The band of the symmetric C-H stretch of CH3 bonded to O (3 modes per cell) at the reacting site after the step O-H* + Si(nPr)(OMe)3 → O-Si(OMe)3* + C3H8 on amorphous SiO2 surface carrying 4.1 × 10¹⁴ OH/cm² (lateral cell size 1.5 nm²) was studied in rev-vdW-DF2 (remark: not checked against measurements; one small patch, and a learned potential made the glass; the product may have lower forms), where its infrared intensity per cell for polarization perpendicular to the surface equals 16 km/mol.